First-principles data

tetragonal CoAlBO$_4$ (I$\bar{4}$, #82) | PBE0 | E$_g$ (PBE0) 5.89 eV
hexagonal LaHCl$_2$ (P6$_3$/mmc, #194) | PBE0 | E$_g$ (PBE0) 6.43 eV
Be3OF4 (Amm2) | PBE0 | E$_g$ (PBE0) 11.17 eV
tetragonal AgWF₈ (P4/nmm) | PBE0 | E$_g$ (PBE0) 2.92 eV
orthorhombic LMP (Cmcm, #63) | PBE0 | E$_g$ (PBE0) 6.16 eV
EuSiF6 (R-3m) | PBE0 | E$_g$ (PBE0) 5.43 eV
rock-salt MnO (Fm-3m) | PBE0 | E$_g$ (PBE0) 3.62 eV; vs experimental value: band gap 3.6 eV (298 K)
hexagonal Sr$_5$(PO$_4$)$_3$Br (P6$_3$/m, #176) | PBE0 | E$_g$ (PBE0) 7.43 eV
hexagonal CsLaS$_2$ (cesium lanthanum sulfide) (P6$_3$/mmc, #194) | PBE0 | E$_g$ (PBE0) 4.11 eV
tetragonal lithium manganese dioxide (I4$_1$/a, #88) | PBE0 | E$_g$ (PBE0) 3.72 eV
Ni7O8 (Fm-3m) | PBE0 | E$_g$ (PBE0) 3.26 eV
cubic lanthanum aluminum oxide (Pm$\bar{3}$m, #221) | PBE0 | E$_g$ (PBE0) 5.60 eV; vs experimental value: LaAlO3 (perovskite): band gap 5.6 eV (d-state bandgap)
MnHfO3 (R3c) | PBE0 | E$_g$ (PBE0) 5.36 eV
orthorhombic LiEuCl$_3$ (lithium europium chloride) (Pnma, #62) | PBE0 | E$_g$ (PBE0) 4.98 eV
monoclinic Ca$_2$H(BH$_4$)$_3$ (Pm, #6) | PBE0 | E$_g$ (PBE0) 5.52 eV
NaTl2LuF6 (C2/m) | PBE0 | E$_g$ (PBE0) 6.24 eV
Li3CrF6 (P-4n2) | PBE0 | E$_g$ (PBE0) 6.77 eV
baddeleyite-type lutetium oxide fluoride | PBE0 | E$_g$ (PBE0) 7.20 eV
tetragonal Fr$_2$RbCdF$_5$ (francium rubidium cadmium fluoride) (P4/mmm, #123) | PBE0 | E$_g$ (PBE0) 6.59 eV